DFT results

We ran SOGGA on Co incorporated on the Ru sublattice in cubic YRuIn3 (#221) (1/6 substitution) and found that its DOS near EF (about ±0.4 eV) is 0.479 states/eV per atom.

We ran DFT-PBEsol on Mo substituting for Ti in γ-TiAl (P4/mmm) (1 in 16) and found that its DOS near EF (about ±0.4 eV) is 0.849 states/eV per atom.